Formula & Space group & Case & Functional & Remark & Result \\
\hline
Ca5Se4Te & I4/m, No. 87 & -2% biaxial strain in the (001) plane & M06 & - & calculated band gap 3.63 eV \\
LaGeN2F & Cmcm, No. 63 & -0.8% uniaxial strain along [100] & HSE & - & lowest optical phonon at the zone centre (negative if imaginary) 57.34 cm⁻¹ \\
Zn3S2Te & P3m1, No. 156 & -1.5% biaxial strain in the (0001) plane & PET-MAD-S 1.6 (machine-learned potential) & - & energy relative to the unstrained cell 4.213 meV/atom; mean in-plane stress, positive in tension -2.047 GPa \\
BaSiSe3 & C2/m, No. 12 & - & WC & - & formation energy -1.12 eV/atom \\
Ti3IrGa5 & P-62m & - & optB88-vdW & - & density of states within about 0.2 eV of the Fermi level 0.723 states/eV per atom \\
GeSi2 & I4_1/amd, No. 141 & +1% uniaxial strain along [100] & DFT-LDA & - & calculated smallest direct gap 0.308 eV \\
SrScAs & P4/nmm & - & GGA-PBEsol & doubtful & resistivity from phonons at 300 K (in the basal plane) 66.26 μΩ cm; resistivity from phonons at 300 K (along c) 59.64 μΩ cm; electron-phonon coupling constant λ 0.218; electrons' mean free path at 300 K 7.056 nm \\
TaPdGe2 & P4/nmm, No. 129 & - & HSE & - & calculated band gap 0.00 eV \\
ZnAgCu & I4mm & - & HISS+SOC & - & calculated band gap 0.00 eV \\
ilmenite-type CaPbO3 & R-3, No. 148 & - & DFT-LDA & - & volume 13.8 Å³/atom \\
Na2HfSO6 & R-3, No. 148 & - & HISS+SOC & - & lowest optical phonon at the zone centre (negative if imaginary) 50.27 cm⁻¹ \\
Hf3NiN & Cmcm, No. 63 & - & HSE & - & volume 15.6 Å³/atom \\
Ag2HgGeTe2S2 & C2, No. 5 & - & MACE-MPA-0 (machine-learned potential) & - & transverse speed of sound in a polycrystal 1.361 km/s; elastic Debye temperature 149.8 K \\
In3P2As & Pmn2_1, No. 31 & - & DFT-LDA & without LO-TO splitting & highest zone-center phonon frequency 338 cm-1 \\
NbIr2Ga & I4/mmm, No. 139 & - & LAK & - & calculated band gap 0.00 eV \\
YSH & P6_3/mmc, No. 194 & +2% biaxial strain in the (11-20) plane & DFT-LDA & - & energy relative to the unstrained cell 7.045 meV/atom; mean in-plane stress, positive in tension 4.303 GPa \\